First-principles data

## gaseous SbMe2(OSiMe3)⁺, doublet, cation of: dimethyl(trimethylsiloxo)antimony
ωB97X-D3(BJ) results
Hirshfeld charge of the antimony atom: 0.75 e
Hirshfeld charge on each CH3 ligand: 0.11 e
Hirshfeld charge on the trimethylsiloxo ligand: 0.02 e
Sb Hirshfeld spin population: 0.59
Hirshfeld spin population per CH3 ligand: 0.14
Hirshfeld spin population of the OSiMe3 ligand: 0.16